Computed values

compound & symmetry & system & functional & remark & result \\
\hline
Ru on N's site in free-standing monolayer h-BN & - & - & rev-vdW-DF2 & depends on the cell's size; not checked against measurements & formation energy when neutral (from hcp Ru and N2 gas) 8.27 eV \\
wurtzite Al₀.₈₆Sc₀.₁₄N(0001) sandwiched between short-circuited W-terminated WN(0001) electrodes & - & 8 cation planes thick, ordered alloy with zigzag chains of the rarer cation, NiAs-type WN strained to fit the film, abrupt single-domain model & PBEsol on r2SCAN+rVV10 geometries & not checked against measurements & out-of-plane electric field Ez inside the film (negative if antiparallel to P) 4.0 MV/cm \\
monoclinic HfO2 & P21/c & W on Hf's site next to a vacancy of O, charge 0, spin 1, on the O site with 4 Hf at a mean 2.20 Å, about C1 symmetry, nucleus: Hf with 7 O at 2.04 to 2.25 Å, 3.4 Å from the atom with the most spin & HSE06 & hardly checked against measurements for such a metal; the isotropic part lacks core polarization & A_iso(¹⁷⁷Hf) 11.5 MHz; ¹⁷⁷Hf dipolar HFC A_dip (A∥ = A_iso + 2A_dip) 0.32 MHz \\
ordered Mg₀.₁₂₅Zn₀.₈₇₅Se & F4̄3m, no. 216 & Ag substitutional on Mg, an ordered alloy, in the growth that favours it most, with chemical potentials relative to the elements of -0.18 eV for Ag and -2.9 eV for Mg & r2SCAN with HSE06 band edges + a polaron self-interaction correction & not checked against measurements & E_f(q = 0, EF = E_VBM) 0.71 eV \\
wurtzite AlN & P63mc & Si on Al's site next to a vacancy of Al, net spin 2 μB at charge 0 and 1 μB at charge -1 & r²SCAN & such energies were too low in their lab check & classical (Franck-Condon) emission energy for radiative electron capture at charge 0 2.86 eV; vertical optical ionization energy, electron to the conduction band, initial charge state -1 3.90 eV; vertical optical emission energy, defect to valence band, charge -1 before capture 1.00 eV; vertical optical transition energy for hole ionization at q = 0 2.05 eV \\
dissociation of adsorbed Ir(CH₂CHCH₂)₃ to adsorbed Ir(CH₂CHCH₂)₂ and CH₂CHCH₂ on the Ir(111) surface with CO preadsorbed at a coverage of 5.6 nm⁻² & - & 1.61 nm² cell & harmonic transition-state theory on rev-vdW-DF2 & this method missed its lab check on clean surfaces' barriers; the barrier may be too high, as the path starts above the reactants' lowest state; no saddle was found on the path; may be too fast, as any rise to the separated fragments isn't counted & lg(k_fwd/s⁻¹) at 200 °C 7.2; lg(k_fwd/s⁻¹) at 300 °C 8.4; lg(k_fwd/s⁻¹) at 400 °C 9.2 \\
reaction SiH2I2* → SiHI2* + H* on Si-terminated IrSi(011) (axes b < a < c) precovered with 2.5 CH2CHCH2 per nm² & - & 1.57 nm² cell & harmonic transition-state theory on rev-vdW-DF2 & this method missed its lab check on clean surfaces' barriers & log10(reaction probability per collision from the gas) at 300 °C, site blocking by the layer ignored -3.3 \\
hydroxylated rutile SnO₂(110) slab, 4.7 terminal OH and 4.7 μ-OH per nm² & - & In atom (in C2H6In; bonded to 2 C, and to 2 O of the surface) of the adsorbed product of the step O-H* + InMe3 → O-InMe2* + CH4, coverage 0.78 per nm² & PBEsol ΔSCF on r2SCAN+rVV10 geometries & its lab check passed, but had no case like this; its calibration, in a metal, may not carry over; the product may have lower forms & EB(In 3d5/2) (adsorbate-free surface E_vac = 0, calibrated to one experimental line) 449.75 eV \\
a shorted capacitor of polar (Pca21) Hf0.5Zr0.5O2 (111) between Ru(0001) electrodes & - & 6 cation planes thick, ordered alloy, hcp Ru strained to fit the film, abrupt single-domain model, polarization counted from cubic fluorite, with Zr in place of all the outermost cations at its top interface, polarized away from the top interface & RPBE on r2SCAN+rVV10 geometries & the same calculation in HSE06 missed its lab check & EC − EF at the interface that the polarisation points away from 1.64 eV; EC − EF at the interface that the polarisation points towards 1.80 eV; hole SBH at the interface on the tail side of the polarization vector 2.49 eV; φBp at the interface where P points from the film into the electrode 2.32 eV \\
Al₇BN₈ & Cm, no. 8 & W substitutional on B, an ordered alloy & r²SCAN & - & nearest-neighbour distance dNN of W (neighbour: N), charge +3 1.88 Å; distance of the W atom from the lattice site, charge +3 0.14 Å; nearest-neighbour distance dNN of W (neighbour: N), charge +2 1.91 Å; distance of the W atom from the lattice site, charge +2 0.22 Å; nearest-neighbour distance dNN of W (neighbour: N), charge +1 1.99 Å; distance of the W atom from the lattice site, charge +1 0.28 Å \\
aqueous conversion of [Au(C10H13N2O8)(OH)]⁻ (distorted square pyramidal, singlet, ligand bound by 2 amine N and 2 carboxyl O, protonated at carboxyl O) to [Au(C10H13N2O8)(OH)]⁻ (square planar, singlet, ligand bound by 2 amine N and 1 carboxyl O, protonated at carboxyl O) & - & ligand, in any protonation state: ethylenediaminetetraacetate & PBE0-D3(BJ)/SMD//B3LYP-D4 with no outer waters & not checked against measurements & standard Gibbs energy change at 25 °C 5.3 kJ/mol \\
bare β-Ga2O3(010) & - & Cl atom (bonded to Hf; Cl-Hf 2.31 Å) of intact adsorbed HfCl4, coverage 0.73 per nm² & r2SCAN ΔSCF on r2SCAN+rVV10 geometries & its lab check passed, but had no case like this; the surface is metastable, as it has a lower form; at best metastable, as a reacted form is lower; a bond of the surface opens & EB(Cl 2p3/2) (adsorbate-free surface E_vac = 0, calibrated to one experimental line) 204.56 eV \\
Au (gold) & Fm3̄m, no. 225 & freestanding [110]-oriented nanowire, 2.05 nm in diameter,, 55 atoms per repeat & RPBE on rescaled r2SCAN geometries & not checked against measurements & excess energy with respect to bulk at 0 K 0.130 eV atom⁻¹; effective surface energy γ_eff at 0 K (excess energy per nominal area) 0.59 J m⁻² \\
Si DB (back bonds: 2 Si, 1 O) + F near the HfSiO₄/Si(001) interface & - & 0.7 Å into the Si from interface 1, the upper (001) face of Si against HfSiO4 & r²SCAN & one site in one model; the site was built around H, so may be tight; a lower structure may be missing; not checked against measurements & binding energy (positive = bound) relative to interstitial F located 8.0 Å into the Si, with the Fermi level at the Si valence band maximum 2.98 eV; binding energy relative to interstitial F at a depth of 8.0 Å in the Si (positive if bound) with the Fermi level at Si midgap 3.41 eV; E_bind w.r.t. interstitial F lying 8.0 Å into the Si (εF = E_CBM of Si, positive if exothermic) 3.45 eV \\
gas-phase conversion of SiH₃N(CH₃)₂ to SiH₃NHC(CH₃)₃ via protonolysis by (CH₃)₃CNH₂ with release of HN(CH₃)₂ & - & - & ωB97X-D3(BJ) & - & activation entropy at 298 K and 1 bar relative to the separated reactants on the singlet surface -192.3 J/(mol K); zero-point energy correction to the activation enthalpy from separated reactants (singlet pathway) -2.8 kJ/mol \\
amorphous Ga-Zn oxide (Ga:Zn = 1:5) & - & Zn atom (bonded to 4 O; 2.86 Å from the defect) at interstitial H (charge -1; as H on metal; nearest metals Zn at 1.7 Å, Zn at 2.0 Å, Zn at 2.4 Å, Zn at 2.5 Å and Zn at 2.9 Å) & LAK on r2SCAN geometries & such values missed their lab check; a learned potential made the glass; usually not the lowest form at this charge & C_Q (e²qQ/h) of ⁶⁷Zn -24.0 MHz \\